First-principles data

formula & symmetry & system & theory & remark & result \\
\hline
NiSn₂F₆ & - & Pt replacing Ni (PtNi) in a sheet, 1 in 4 & HSE06 & - & ionization energy 7.72 eV \\
Sc2Fe3Si & P63/mmc & - & r2SCAN+rVV10 & - & density of states within about 0.4 eV of the Fermi level 0.721 states/eV per atom; spin polarisation near the Fermi level -35.29 %; largest spin moment on one atom 2.311 μB \\
orthorhombic Al₆NiRu₃ & Amm2 & (010) surface, 4.3 Å film & HSE06 & doubtful: it includes the strain energy of another functional's geometry & surface energy 2.09 J/m2 \\
orthorhombic VNbSi & Pnma & (001) surface, 15.7 Å film & PET-OMat-S (machine-learned potential) & - & surface energy 2.66 J/m2 \\